Calculated properties

Calculations on vanadium substituting for titanium in MoSSe3Ti in P-6m2 (sublattice concentration 1/6) with r²SCAN+D3(BJ) yield a N(E) within ~0.4 eV of EF of 0.294 states/eV per atom, a spin polarization ratio near the Fermi energy of 22.79 %, a total spin moment ms of the cell of 1.194 μB and a maximum atom-resolved spin moment of 1.002 μB.

With LDA, we obtain for Cd2Hg2MgS5 (1 0 0) in I-4m2 (6.2 Å thick) an IP of 5.66 eV.

Calculations on Ba4SbTe2Cl in I4/mmm with r2SCAN yield a heat of formation of -2.01 eV atom⁻¹.

With LDA, we obtain for LiSe2Tl (1 1 0) in I-42d (4.2 Å thick) an IP of 5.79 eV.

Calculations on a (010)-oriented film of Co3IrRu (~7 Å thick, indexed on the ordered crystal's axes, outermost Co replaced by Rh) with LDA yield a N(E) within ~0.2 eV of EF of 1.646 states/eV per atom, a spin polarization ratio near the Fermi energy of 2.64 % and a maximum atom-resolved spin moment of 0.651 μB.

Calculations on Ge3Se2Sn2Te3 (11-20) in R3m (8.3 Å thick) with rMS-RPBEl (remark: doubtful: it includes the strain energy of another functional's geometry) yield a surface energy per unit area of 0.15 J m-2.

Calculations on TlCuHfSe3 in Cmcm with PBEsol yield a computed maximum bandgap in the neighbourhood of the Fermi energy of 0.329 eV and a computed occupied-unoccupied gap of 0.329 eV.

Calculations on a (100)-oriented film of Al4CoRu3 (around 8 Å thick, {110} surface in the parent cubic setting) with HSE06 yield a vacuum work function of 4.77 eV.

With r²SCAN+D3(BJ), we obtain for a two-dimensional crystal of I7Nb3Te in P3m1 (layer number N = 1) a mean nearest-neighbor separation of 2.815 Å, a vertical height h between the lowest and highest atoms of 3.939 Å and a cell length a of 7.675 Å.

Calculations on Al3Sc5 (1 1 0) in P4/mmm (11.0 Å thick) with HSE06 yield a computed band gap Eg of 0.00 eV.

Calculations on strontium monoxide (10-11) in P63/mmc (14.9 Å thick) with rMS-RPBEl yield an IP of 4.19 eV.

With r2SCAN, we obtain for HfZr2Fe2Co7 in C2 a heat of formation of -0.19 eV atom⁻¹.

Calculations on AuRbSe (1 0 0) in Cmcm (13.5 Å thick) with r2SCAN yield a surface energy per unit area of 0.19 J m-2.

Calculations on Co4RhRu3 in Pmm2 with PBEsol yield a N(E) within ~0.4 eV of EF of 1.230 states/eV per atom, a spin polarization ratio near the Fermi energy of -2.65 %, a maximum atom-resolved spin moment of 1.495 μB and a mixing energy relative to Ru3Rh5 and Ru3Co5 in the Pmm2 structure of 7.495 meV per atom.

Calculations on a two-dimensional crystal of dicopper telluride in Cmcm (number of layers: 2) with LDA yield a vacuum work function of 4.65 eV.

Calculations on tantalum substituting for calcium (site 2 of 3) in Ag3Ca2Mg in P-3m1 (sublattice concentration 1/12) with MACE-MPA-0 (machine-learned potential) yield an energy of substitution of 2.26 eV.

With PBEsol+DMFT, we obtain for Au2Ti in I4/mmm a maximum long-time d-shell magnetic moment in the paramagnetic phase of 0.424 μB and a largest instantaneous d-shell moment m_inst of 1.688 μB.

Calculations on a neutral selenium monovacancy (site 3 of 3) in a sheet of Ga2In2Se3Te (supercell size: 32 atoms, reference: pure elements) with WC (remark: doubtful: it includes the strain energy of another functional's geometry) yield a ΔEf of 2.12 eV.

Calculations on Al3CoLa3Sn2 (10-10) in P-62m (12.8 Å thick) with PBEsol yield a N(E) within ~0.2 eV of EF of 0.710 states/eV per atom.

With optB88-vdW, we obtain for AgInSe4Sn in Imma a N(E) within ~0.4 eV of EF of 0.345 states/eV per atom.

Calculations on Ga15NiSb16 in I-43m with PBEsol+U (remark: doubtful: the moment doesn't fit the electron count, so bands are partly filled on this k-mesh) yield a maximum atom-resolved spin moment of 0.808 μB.

Calculations on BaPtTeO6 in P312 with LDA yield a harmonic average of the effective mass of holes over crystal directions of 3.655 m0.

Calculations on ordered Sr0.25Ca0.75Ag in P4/mmm with HSE06 yield a N(E) within ~0.4 eV of EF of 0.517 states/eV per atom.

With HSE06, we obtain for Ga2N7Sc5 (1 0 0) in C2/m (9.8 Å thick) a computed direct band gap of 2.054 eV.

Calculations on Si substituting for Sb in Ba2Sr2Sb2O in I4/mmm (1 in 10) with PBEsol (remark: doubtful) yield an energy of substitution of 2.50 eV.

With PBEsol, we obtain for the (100) surface of SrIrSi in P4/nmm (12.2 Å film) a surface energy per unit area of 1.24 J m-2.

Calculations on CoCuAl in P21/m with vdW-DF-cx yield a computed band gap Eg of 0.00 eV.

Calculations on bismuth substituting for nickel in AlLa3NiS7 in P63 (sublattice concentration 1/4) with PBEsol (remark: not the ground state) yield a total spin moment ms of the cell of 5 μB and a maximum atom-resolved spin moment of 1.166 μB.

With PBEsol, we obtain for a (001)-oriented film of As2BaIr (~11 Å thick, indexed on the ordered crystal's axes, outermost Ir replaced by Ru) a N(E) within ~0.2 eV of EF of 0.453 states/eV per atom.

Calculations on GeHfNi (1 0 0) in Pnma (6.4 Å thick) with r²SCAN+rVV10 yield a N(E) within ~0.2 eV of EF of 0.535 states/eV per atom.

With r²SCAN+rVV10, we obtain for a neutral vanadium monovacancy (site 1 of 2) in Mo5N8V3 in P2/m (periodic cell with 32 atoms) a N(E) within ~0.4 eV of EF of 0.302 states/eV per atom, a total spin moment ms of the cell of 0.086 μB and a maximum atom-resolved spin moment of 1.343 μB.

With r2SCAN, we obtain for Se4V5 in I4/m a N(E) within ~0.4 eV of EF of 0.706 states/eV per atom.